Computed values

Q: What does DFT (r2SCAN) give for Fe8Co2Cu (space group C2/m, no. 12)?
A: The shear modulus G is 85 GPa and the Young modulus is 221 GPa.